Calculated properties

Task: estimate the r2SCAN meta-GGA result for Ti₂C [Pn3̄m, cubic].
Answer: volume per atom 16 Å3/atom

Q: What does r2SCAN meta-GGA give for Li₁₄MgF₁₆(110) [I4/mmm, tetragonal]?
A: The surface energy σ is 0.8 J m-2.

Task: estimate the HSE06 hybrid DFT result for CdAlSiAs₃ [C222₁, orthorhombic].
Answer: computed electronic band gap 1.8 eV

Task: estimate the r2SCAN+rVV10 result for GaSn₃Sb(201) [C2/m, monoclinic].
Answer: electron work function 4.6 eV

Q: What does r2SCAN meta-GGA give for Be₃B₂C [Pnma, orthorhombic]?
A: The shear elastic modulus is 230 GPa and the E is 503 GPa.

Task: estimate the r2SCAN+U+rVV10 result for Co2Mo2Te2O13 [P1].
Answer: magnetic moment per atom 0.0 μ_B/atom

Task: estimate the r2SCAN meta-GGA result for Au₂Al₃Si₅ [P3̄m1, trigonal].
Answer: magnetic moment per atom 0.0 μ_B/atom

Q: What does r2SCAN meta-GGA give for Tl₄TiO₄ [I4̄, tetragonal]?
A: The volume per atom is 21 Å3/atom.

Task: estimate the r2SCAN meta-GGA result for Li4O3 [R3m].
Answer: theoretical density 2.22 g cm⁻³, E_hull (compound itself excluded from the hull) 20 meV atom⁻¹, cohesive energy 3.82 eV per atom and density of states at the Fermi energy 0.11 per eV per atom

Task: estimate the spin-polarised G₀W₀@HSE06 result for HgNi₂O₃ [R3̄m, rhombohedral] (start: HSE06).
Answer: onset of empty d states above E_C in HSE06-based G0W0 3.37 eV

Q: What does r2SCAN meta-GGA give for Pd₁₃S₂(103) [P1̄, triclinic]?
A: The surface energy σ is 1.2 J m-2.

Q: What does r2SCAN+DMFT at 600 K, paramagnetic give for BaLaV₂O₆ [P4/mmm, tetragonal] (double counting: following, bands: r2scan, kelvin: 600)?
A: The DMFT spectral gap in the paramagnetic state is 0.0 eV and the maximum root-mean-square z component of the instantaneous local moment in DMFT is 1.76 Bohr magnetons.